* BiLa2SbO8 in C2, #5: DFT (r2SCAN) energy at which optical absorption first reaches 10 per micrometre 2.918 eV, 589 nm reflectivity 16.84 %, n at 589 nm 2.388, extinction coefficient κ (λ = 589 nm) 0.084, n at 193 nm 2.346, extinction coefficient κ (λ = 193 nm) 0.758
* GaMg3 in Pm-3m, #221, (1 1 1) facet, 7.5 Å thick film: DFT (r2SCAN) theoretical band gap Eg 0.00 eV
* δ-molybdenum mononitride in P6_3mc, #186, rhenium substitutional on molybdenum (site 1 of 2), 1/16 substitution: DFT (PBEsol) ΔE_sub 1.43 eV
* Cd2ZnS3 in Pmn21, (010) surface, 12.1 Å film: DFT (PBEsol) specific surface energy 0.45 J/m²
* TaRuCoZn in F-43m, Fe substituting for Ru, 1 in 8: DFT-LDA electronic density of states near the Fermi level (within about 0.4 eV) 0.331 states/eV per atom
* Sn8Ni7 in P2/m, #10, neutral interstitial tin, Ni-rich environment, 30 atoms per supercell: PET-OMat-S (machine-learned potential) defect formation energy 2.52 eV
* W4Mo5 in I4/mmm: hybrid DFT (HSE06) electronic density of states near the Fermi level (within about 0.2 eV) 0.384 states/eV per atom
* BiMg2O4 in I4_1/amd, #141, neutral bismuth vacancy, 28 atoms per supercell: DFT (r2SCAN) mean radial displacement of the defect's first coordination shell (positive outward) 0.228 Å, maximum host-atom displacement 0.229 Å
* GaCr2Ti2S8 in Imm2, #44: DFT (PBEsol) electronic density of states near the Fermi level (within about 0.4 eV) 0.345 states/eV per atom, spin polarization near the Fermi level -43.51 %, highest spin magnetic moment among all atomic sites 2.388 Bohr magnetons
* wurtz-stannite CdCu2SiS4, selenium substitutional on copper, 1/8 substitution: r2SCAN+rVV10 total spin magnetic moment of the cell 0.971 Bohr magnetons, highest spin magnetic moment among all atomic sites 0.220 Bohr magnetons
* ordered Si0.5Ge0.5 in Cm, #8, (0 1 0) facet, slab thickness 3.9 Å, H-passivated: DFT (PBEsol) ionization potential (IP) 4.97 eV
* TaRb2F2Br4 in C2/m, #12, (1 1 0) facet, 17.8 Å thick film: DFT (PBEsol) specific surface energy 0.06 J/m²
* GaIn5As3Sb3 in Cm, #8, neutral indium vacancy (site 4 of 5), 36 atoms per supercell: DFT (PBEsol) mean radial displacement of the defect's first coordination shell (positive outward) -0.401 Å, maximum host-atom displacement 0.715 Å
* L12 GaFe3 in Pm-3m, #221, chromium substitutional on gallium, 1/8 substitution: DFT (PBEsol) (remark: doubtful) ΔE_sub 0.95 eV
* VHf4S9Te in P3m1, #156, neutral sulfur vacancy (site 2 of 9), vs. pure elements, 45 atoms/cell: r2SCAN+D3(BJ) (remark: doubtful: the cells may differ in a second way, such as a distortion that only some of them made, so their differences needn't come from the stated change) defect formation energy 4.53 eV
* GaHf2C in P6_3/mmc, #194: BEEF-vdW theoretical band gap Eg 0.00 eV
* LiNbO3-type ZnSnO3 in R3c, Re substituting for Zn, 1 in 8: DFT-LDA (remark: doubtful: it includes the strain energy of another functional's geometry) ΔE_sub 4.11 eV
* Ba12Sr3P2Te13 in Fmm2, close pair: r2SCAN+D4 (remark: doubtful: the cells may be in different spin or electronic states, so their differences needn't come from the stated change) pair interaction energy (negative = attractive) -0.248 eV
* Sr2PdCuAs2 in P-6m2, neutral Pd-on-Cu antisite, 24-atom cell: DFT (r2SCAN) mean radial displacement of the defect's first coordination shell (positive outward) 0.068 Å, maximum host-atom displacement 0.068 Å
* hafnium diantimonide (HfSb2) in P4/nmm, #129, zirconium substitutional on hafnium, 1/8 substitution: DFT (r2SCAN) a-axis lattice constant 4.119 Å, lattice constant c 8.581 Å, doped-site bond distance d_avg, averaged over the 9 nearest neighbours 3.079 Å, atomic volume change ΔΩ/Ω0 0.186 %
* GaZnAu6Ba2 in R-3m, #166, aluminum substitutional on gallium, 1/4 substitution: DFT (PBEsol) ΔE_sub -0.37 eV
* Ni2W in P6/mmm, #191, (10-10) facet, 3.5 Å thick film: PBEsol+SOC theoretical band gap Eg 0.00 eV
* Mo2SSe2Te, freestanding sheet: r2SCAN+D3(BJ)-ATM (remark: doubtful) conduction band minimum below the vacuum level 4.12 eV
* Cd4MgS3Te2 in I-4m2, #119, (1 0 0) facet, 8.6 Å thick film: HSE12s conduction band minimum below the vacuum level 3.81 eV
* MgZn2-type Ag2K, lanthanum substitutional on potassium, 1/12 substitution: MACE-MPA-0 (machine-learned potential) ΔE_sub -0.37 eV
* Al2GaIn2As5 in Imm2, #44: hybrid DFT (HSE06) theoretical band gap Eg 1.33 eV
* A15 PtCr3 in Pm-3n, #223: rev-vdW-DF2 electronic density of states near the Fermi level (within about 0.4 eV) 1.385 states/eV per atom
* Ga5RuY in P4/mmm, #123, neutral ruthenium antisite on the yttrium site, vs. pure elements, 28 atoms/cell: DFT (PBEsol) defect formation energy 4.28 eV
* CuNi in R-3m, #166, (10-11) facet, 4.3 Å thick film: DFT (PBEsol) net spin moment 0.24 Bohr magnetons per atom
* W2InRbO8 in P-3m1, #164, phosphorus substitutional on oxygen (1-fold site), 4.17% P-doped: DFT (r2SCAN) a-axis lattice constant 5.891 Å, lattice constant c 7.615 Å, average distance from the dopant site to its nearest neighbor 2.296 Å, atomic volume change ΔΩ/Ω0 1.041 %
* La2IrRhB2N2 in P-4m2, (001) surface, 15.0 Å film: PET-OMAD-S (machine-learned potential) specific surface energy 0.65 J/m²
* Hf3Rh2NiGa3 in P-62m, (10-10) surface, 6.1 Å film: DFT (r2SCAN) (remark: doubtful) electronic density of states near the Fermi level (within about 0.2 eV) 0.836 states/eV per atom